Mo(CH2CHCH2)2 on Mo(110); optB88-vdW//rev-vdW-DF2 (remark: the same calculation in rev-vdW-DF2 missed its lab check); formation energy relative to Mo(s), CH4(g) and H2(g): 3.39 eV
Ir(acac)(CO) adsorbed on Al/Ir-terminated IrAl(110), acac: acetylacetonate; optB88-vdW//rev-vdW-DF2 (remark: the same calculation in rev-vdW-DF2 missed its lab check); formation energy taking Ir(s), CH4(g), H2O(g) and H2(g) as the reference states: 5.66 eV
CCHCHCCHC adsorbed on Rh(111) with an N precoverage of 4.0 nm⁻², slab area 1.01 × 10⁻¹⁴ cm² per cell; r2SCAN+rVV10//rev-vdW-DF2 (remark: the same calculation in rev-vdW-DF2 missed its lab check on clean surfaces; the layer rearranges into a higher form than its reference, and a lower one may exist; the slab's lower magnetic state isn't used); formation energy ΔEf with respect to gaseous CH4 and H2: 7.64 eV; adsorption energy penalty vs. the clean surface (positive = weaker binding): 0.93 eV
BH on Ru(0001); rev-vdW-DF2 (remark: this method missed its lab check); formation energy ΔEf with respect to gaseous BH3 and H2: -1.72 eV
an interstitial N2 molecule in amorphous InGaZnO4 (cooled at 3 K/ps), at a site beside a void where it rests at charge 0 as an N2 molecule, with N bonded to no metal, and N bonded to no metal, Fermi level at the conduction band minimum, against N2 gas; r²SCAN (remark: a learned potential made the glass; not checked against measurements; without dispersion; one site in one model); formation energy at charge 0: 1.25 eV
Ni(CH2CHCH2)(CH2CCH2) adsorbed at the Ni-terminated (100) face of δ-Ni2Si, with axes b < a < c; RPBE//rev-vdW-DF2 (remark: the same calculation in rev-vdW-DF2 missed its lab check); formation energy relative to Ni(s), CH4(g) and H2(g): 6.95 eV
F_i defect in amorphous In-Ga-Zn oxide, cation ratio In:Ga:Zn = 1:2:1, fluoride site in the -1 state, cation–F distances 1.98 Å (Zn), 1.99 Å (Ga), 2.10 Å (Zn), EF at the CB edge, vs. ½F2; r²SCAN (remark: a learned potential made the glass; not checked against measurements; one site in one model); formation energy at charge -1: -3.14 eV
O vacancy occupied by a single H atom in a-Ga2O3, mean over sites, Fermi level at the conduction band minimum, against ½O2 and ½H2; HSE06 (remark: a learned potential made the glass; not checked against measurements); formation energy at charge +1: 4.25 eV; formation energy at charge -1: 4.33 eV
F on O's site in amorphous In-Ga-Zn oxide (In:Ga:Zn = 1:3:2), at an O site originally bonded to Ga at 1.87 Å, In at 2.07 Å, In at 2.07 Å, Fermi level at the conduction band minimum, against ½F2 and ½O2; DD-PBE0 (remark: a learned potential made the glass; not checked against measurements; one site in one model; the ion has left its site, so it's more like an interstitial near a neutral vacancy); formation energy at charge -1: -0.44 eV
CH3C(CH2)NCCH* on Co/Si-terminated CoSi(100); r2SCAN+rVV10//rev-vdW-DF2 (remark: the same calculation in rev-vdW-DF2 missed its lab check; the slab's lower magnetic state isn't used); formation energy relative to CH4(g), NH3(g) and H2(g): 6.12 eV
SiH2F on W(110); r2SCAN+rVV10//rev-vdW-DF2 (remark: the same calculation in rev-vdW-DF2 missed its lab check); formation energy relative to HF(g), SiH4(g) and H2(g): -3.87 eV
Ti(N(CH3)2)2 adsorbed on Si/Ti-terminated C54-TiSi2(131) (axes a < b < c); rev-vdW-DF2 (remark: this method missed its lab check); formation energy taking Ti(s), CH4(g), NH3(g) and H2(g) as the reference states: -0.11 eV
F-doped amorphous In-Ga-O (one F_O, In:Ga = 1:2), O site, pre-defect bonds to Ga of 1.88/1.91/1.95 Å, EF = EC, vs. ½F2 and ½O2; HSE06 (remark: a learned potential made the glass; not checked against measurements; one site in one model); formation energy at charge +1: -0.44 eV; formation energy at charge -1: 1.17 eV
interstitial oxygen near the interface between amorphous SiO2 and the underlying amorphous InGaZnO4, 3.0 Å into the amorphous InGaZnO4 from interface 2, bonded to 1 In + 1 O at charge +1, bonded to 3 In at charge -2, Fermi level at the VBM of amorphous InGaZnO4, against O2 molecules; HSE06 (remark: one site in one model; not checked against measurements); formation energy of the defect with charge q = -1: 3.65 eV
CH3CH adsorbed on Ir(111); r2SCAN+rVV10//rev-vdW-DF2 (remark: the same calculation in rev-vdW-DF2 missed its lab check); formation energy ΔEf with respect to gaseous CH4 and H2: 1.15 eV
TaH adspecies on the Si termination of TaSi2(10-12); r2SCAN+rVV10//rev-vdW-DF2 (remark: the same calculation in rev-vdW-DF2 missed its lab check; the surface itself rearranges); formation energy using bulk tantalum and the gas-phase H2 molecule as references: 0.21 eV